## CuNiO$_2$ (space group No. 12)
r2SCAN+U results
elongation of the equilibrium shape: 1.042
flatness of the equilibrium shape: 1.53
share of the equilibrium shape on its main form of face: 44 %
mean surface energy of the equilibrium shape: 1.06 J/m²
formation energy of a 5 nm particle: -0.914 eV per atom
sphericity of the equilibrium shape: 0.81

## Pb5Te7 (space group C2/m)
r2SCAN+rVV10 results
net magnetic moment: 0.0 μB per atom

## Zn2Si2As3P (space group C2)
r2SCAN results
volume: 21 Å³ per atom

## Ti$_2$NbGe$_2$(111) surface (space group No. 127)
r2SCAN results
surface energy: 2.0 J/m²

## ZrGa2Al2C4 (space group P-3m1), no spin
r2SCAN results
calculated band gap: 0.0 eV

## HoFeI (space group No. 166)
r2SCAN+rVV10 results
density: 7.41 g/cm³
energy above competing phases: 76 meV/atom
states at Fermi level: 0.35 per eV per atom

## MgCoSi$_2$ (space group No. 63)
r2SCAN results
shear modulus: 34 GPa
Young's modulus: 93 GPa

## LuRh (space group No. 221)
r2SCAN results
shear modulus: 53 GPa
Young's modulus: 140 GPa

## HfPtZn$_2$(010) surface (space group No. 63)
r2SCAN results
remark: on (010), C next to Zn, H to Hf and Pt
energy of CH4's fragments side by side in r2SCAN: 0.75 eV

## Co3RuO8 (space group Immm)
r2SCAN results
formation energy: -1.2 eV per atom

## Hf3ZrO (space group C2/m)
r2SCAN results
volume: 18 Å³ per atom

## Ag$_2$Al$_2$Te$_3$Se(11$\bar{1}$) surface (space group No. 5)
HSE06, as a correction to r2SCAN+rVV10 results
ionisation energy by HSE06: 5.76 eV
electron affinity by HSE06 at the most stable face: 3.57 eV

## LaSm3 (space group P63/mmc), (30-31) surface
r2SCAN results
work function: 3.0 eV

## Ag3(CO3)2 (space group P-1), (111) surface
r2SCAN results
surface energy: 0.2 J/m²

## Li$_2$HgGeSe$_4$ (space group No. 121)
r2SCAN+rVV10 results
formation energy: -0.7 eV per atom

## Nb2B3 (space group Cmcm)
r2SCAN results
shear modulus: 221 GPa
Young's modulus: 527 GPa